* alpha-quartz SiO2, Mg(Si)–N(O) pair, charge-state-specific ground-state geometry: HSE06 (remark: the supercell may bias an open shell's anisotropy; not checked against measurements) change in formation energy at a hydrostatic volume change of -1.5% (charge +2, Fermi level at the valence band top) 27 meV, change in formation energy at a hydrostatic volume change of +1.5% (charge +2, Fermi level at the valence band top) -25 meV, change in formation energy at -2% biaxial strain in the (001) plane (charge +2, Fermi level at the valence band top) 92 meV, change in formation energy at +2% biaxial strain in the (001) plane (charge +2, Fermi level at the valence band top) -118 meV, change in formation energy at -1% strain under uniaxial stress along [100] in the most favourable orientation (charge +2, Fermi level at the valence band top) 0 meV, change in formation energy at +1% strain under uniaxial stress along [100] in the most favourable orientation (charge +2, Fermi level at the valence band top) -27 meV
* wurtzite BeO containing 4.17 at.% magnesium relative to total cations, fully relaxed, one Be46Mg2O48 SQS, lowest unconstrained polarization switching pathway found for 48 f.u.: HSE06 on r²SCAN+rVV10 geometries calculated band gap (at the transition state) 8.72 eV
* wurtzite AlN co-doped with Mg (16.7% of cation sites) and Hf (16.7% of cation sites), (0001) epitaxial film, -3% biaxial strain, alloy modeled by one Al32Mg8Hf8N48 SQS, polarization reversal of 48 formula units along the lowest path found without constraints: HSE06 on r²SCAN+rVV10 geometries (remark: not checked against measurements) switching barrier 66.2 meV per formula unit
* reactant-side complex in the gas-phase protolytic ligand exchange RuCl4 + (CH3)2NNH2 → Ru(CH3N(CH3)NH)Cl3 + HCl, spin singlet: ωB97X-D3(BJ) Ru-Cl distance (bond that the reaction breaks) 2.19 Å, Ru-Cl Mayer bond order (bond that the reaction breaks) 1.03, H-N distance (bond that the reaction breaks) 1.02 Å, H-N Mayer bond order (bond that the reaction breaks) 0.98, Ru-N distance (bond that the reaction forms) 2.23 Å, Ru-N Mayer bond order (bond that the reaction forms) 0.46
* GaN, Ca(Ga)–Cd(Ga) pair, charge +1, spin 3/2, about C1 symmetry, nucleus: N with 3 Ga at 1.96 to 1.98 Å and 1 Ca at 2.26 Å, with the most spin: PBEsol on HSE06 geometries (remark: a state with opposed spins is lower; the ground state is unsure) isotropic ¹⁴N hyperfine coupling a 3.69 MHz, axial ¹⁴N hyperfine coupling b (A∥ = a + 2b) 5.14 MHz, quadrupole coupling eQVzz/h of ¹⁴N -0.35 MHz, net spin on the atom (in its Voronoi cell) 0.355 electrons
* a-InGaO (In:Ga = 1:2), O atom (bonded to 1 In and 3 Ga; to 1 In and 2 Ga without the defect; 3.99 Å from the defect) at an O vacancy (charge +2; the missing O was bonded to 1 In and 2 Ga; nearest metals Ga at 2.1 Å, Ga at 2.2 Å, In at 2.9 Å, In at 3.3 Å and Ga at 3.4 Å): LAK on r²SCAN geometries (remark: such values missed their lab check; a learned potential made the glass; the sign means little, as η is near 1) quadrupole coupling C_Q of ¹⁷O -3.87 MHz
* reaction Co(iPr-amd)2* → Co(CH3CH(CH3)NC(CH2)NCH(CH3)CH3)(iPr-amd)* + H* on Si-terminated CoSi2(111) precovered with 6.1 Co per nm², 1.49 nm² cell, iPr-amd: N,N'-diisopropylacetamidinate: harmonic transition-state theory on RPBE//rev-vdW-DF2 (remark: the program warned about an electronic state; may be too fast, as any rise to the separated fragments isn't counted; may be bound too weakly, as this method favours another spin; the reactant is unbound in this method, so this means little) log10 of the forward rate constant in s⁻¹ (200 °C) 0.8, log10 of the forward rate constant in s⁻¹ (300 °C) 2.6, log10 of the forward rate constant in s⁻¹ (400 °C) 4.0
* Al2Sc (Fd-3m), free-standing 0.95 nm diameter [110] nanowire, 21-atom Al14Sc7 repeat unit: PBEsol on rescaled r²SCAN geometries (remark: the density wasn't fully converged) largest atomic magnetic moment 0.23 μB, lowest atomic magnetic moment (negative if opposed to the largest) 0.00 μB, net sum of the atomic magnetic moments (per 21-atom cell) 1.32 μB
* IrAl (Pm-3m), vacancy-mediated nickel diffusion, occupying the Ir lattice site, associated with a missing Ir atom: r2SCAN Bader charge of Ni (in the lowest state) -0.87 e, magnetic moment of Ni (in the lowest state) 0.61 μB, relaxation volume (in the lowest state) -7.7 Å³, shortest Ni-Al distance (in the lowest state) 2.53 Å, shortest Ni-Ir distance (in the lowest state) 2.98 Å
* 2H-WSe2, P(Se)–v(Se) pair, 2H polytype, at the measured lattice, charge -1, C1 symmetry, local vibrational mode: the 3rd highest of 3: RPBE (remark: may lie within the host's longitudinal optical band) harmonic wavenumber 310 cm-1
* oxygen vacancy with an added sulfur atom near the interface of amorphous Al2O3 deposited on β-Ga2O3(-201), interface 1, 1.1 Å deep in β-Ga2O3: HISS (remark: one site in one model; not checked against measurements) passivation reaction energy (negative if exothermic) exchanging atoms with orthorhombic S8 (Fermi level at mid-gap of β-Ga2O3) 0.75 eV, passivation reaction energy (negative if exothermic) from H2S, releasing H2 (Fermi level at mid-gap of β-Ga2O3) 1.25 eV
* 3C-SiC (F-43m), Mg on C's site, charge +4, Mg relaxed off the site, like an interstitial beside a vacancy: r²SCAN + T-matrix (remark: not checked against measurements; the defect's scattering is probably a little low; a charged defect's resonance can depend on the cell's size) lowest resonant phonon-scattering frequency (sharp or broad, from the scattering phase shifts) 4.4 THz
* polar o-Hf0.5Zr0.5O2 co-doped on the cation sublattice with La (6.25%) and Ta (6.25%), coherent with the (001) plane of the polar phase at +2% biaxial strain, in its own most stable orientation, one SQS supercell (Hf14Zr14La2Ta2O64): HSE06 on r²SCAN+rVV10 geometries (remark: not checked against measurements) energy relative to the polar Pca21 film -10.4 meV per formula unit
* reaction Zr(MeCp)(CH3)* → Zr(CH3)* + (MeCp)* on Si-terminated ZrSi2(021) (axes c < a < b): rev-vdW-DF2 (remark: this method missed its lab check; no saddle was found on the path) energy of the proposed path's top above the adsorbed reactant 1.83 eV
* Mo(C6H6)* decomposition to Mo* + C6H6* on Mo(321) in the presence of 16.2 preadsorbed O per nm², in-plane cell area 1.11 nm²: harmonic transition-state theory on r²SCAN+rVV10//rev-vdW-DF2 (remark: the same calculation in rev-vdW-DF2 missed its lab check on clean surfaces' barriers; an adsorbed state may be short-lived; the surface itself rearranges; the layer rearranges into a higher form than its reference, and a lower one may exist; a lower path may have been missed; only an estimate, as no saddle converged) log10 of the forward rate constant in s⁻¹ (200 °C) -9.1, log10 of the forward rate constant in s⁻¹ (300 °C) -5.2, log10 of the forward rate constant in s⁻¹ (400 °C) -2.5
* SiH4* → SiH3* + H* on acac-precovered Ir(211) (1.6 acac/nm²), 1.82 nm² cell, acac: acetylacetonate: harmonic transition-state theory on RPBE//rev-vdW-DF2 (remark: the layer rearranges into a lower form than its reference; it may split as it lands; the layer has a lower arrangement that the search missed; counts from the reactant's rearranged layer; the search may have missed a lower arrangement of the layer; the saddle is mainly another motion than the bond's breaking; further bonds break past the saddle; the reactant is unbound in this method, so this means little) log10 of the forward rate constant in s⁻¹ (200 °C) -0.3, log10 of the forward rate constant in s⁻¹ (300 °C) 1.7, log10 of the forward rate constant in s⁻¹ (400 °C) 3.1
* boron in-diffusion at Cu(100), B coverage 1.7 × 10¹⁴ cm⁻², on-surface → subsurface (to 2.15 Å depth), lowest-energy site for each: rev-vdW-DF2 (remark: not checked against measurements) overall barrier (without zero-point energy) 0.52 eV, zero-point correction to the barrier -0.02 eV, rate prefactor (300 °C) 6.7e+12 s⁻¹
* rhombohedral BaTiO3, Na(Ti), Δμi = 0 for all elements, relative to the elemental phases: HSE06 (remark: a hybrid suits this metal reservoir poorly; not checked against measurements) formation energy with Fermi level in mid gap 6.88 eV, most stable charge with Fermi level in mid gap -3 e, formation energy with Fermi level at valence band top (charge 0) 10.50 eV, formation energy with Fermi level at valence band top (charge -1) 10.83 eV, formation energy with Fermi level at valence band top (charge -3) 13.12 eV
* HfC (Fm-3m), dissolved Ti, element-rich limits at μi = μi(pure element) or where a vacancy formation energy reaches zero, other compounds neglected: optB86b-vdW on r²SCAN geometries (remark: the same calculation in r2SCAN missed its lab check; this route is in doubt) equilibrium activation energy of diffusion by Hf vacancies, from its most stable site (Hf-rich) 13.40 eV, equilibrium activation energy of diffusion by Hf vacancies, from its most stable site (C-rich) 11.99 eV
* gas-phase proton-transfer ligand exchange between MoO2F2 and (CH3)3CNH2 forming MoO2((CH3)3CNH)F + HF: ωB97X-D3(BJ) Mo-F distance (reacting bond in the first reactant) 1.84 Å, Mo-F Mayer bond order (reacting bond in the first reactant) 0.82, Hirshfeld charge on the Mo in the first reactant 1.10 e, H-N distance (reacting bond in the second reactant) 1.02 Å, H-N Mayer bond order (reacting bond in the second reactant) 0.99
* a-InGaO (In:Ga = 1:1), Ga atom (bonded to 4 O; 2.63 Å from the defect) at an O vacancy with one H 3.2 Å away (charge -1; as H on metal; the missing O was bonded to 1 In and 2 Ga; the metals nearest to the vacant site are In at 1.7 Å, Ga at 1.7 Å, Ga at 2.2 Å, Ga at 2.6 Å and Ga at 3.5 Å): LAK on r²SCAN geometries (remark: such values missed their lab check; a learned potential made the glass; metals trap two of the electrons, and in HSE06 such forms are almost never as stable as charge +1; includes a lasting rearrangement of the glass) quadrupole coupling C_Q of ⁷¹Ga -15.1 MHz
* second saddle point on the aqueous NH2O⁻ cleavage path of the Ge-Ge bond of GeH(GeH3)(OH)-GeH3 (cluster model of germanium), 3 further explicit waters, etchant at 1 mol/L, associative path; at this point: Ge-Ge breaks: ωB97M-V/SMD//B3LYP-D4 (remark: the vibrations don't confirm a saddle) Ge-Ge Wiberg bond order (bond to the leaving group) 0.08, intrinsic atomic orbital charge on the central Ge 0.99 e, intrinsic atomic orbital charge on the leaving Ge -0.41 e
* HfZrO4 (Pc), Y on Hf's site, polar orthorhombic phase, Hf and Zr in alternate (001) planes, charge 0, spin 1/2, about C1 symmetry, nucleus: O with 1 Hf at 2.02 Å, 1 Zr at 2.14 Å and 1 Y at 2.43 Å, 2.36 Å from the atom with the most spin: HSE06 (remark: a lower, rearranged state exists; the defect's images may have set the spin's place) net p spin on the atom (in its PAW sphere) 0.281 electrons
* shorted metal-ferroelectric-metal structure of Pca2_1 Hf0.5Zr0.5O2(001) with Mo(110) as top and bottom electrodes, 8 cation planes thick, ordered alloy, bcc Mo strained to fit the film, abrupt single-domain model, polarization counted from cubic fluorite, with 1 O added for each outermost cation at its top interface: LDA on r²SCAN+rVV10 geometries (remark: not checked against measurements; such voltages were far off in lab checks, mostly with the wrong sign) built-in voltage (top electron barrier minus bottom, at zero displacement field) 0.19 V